## cubic GaScN2 (Fd-3m)
DFT-PBE results
computed energy band gap: 1.36 eV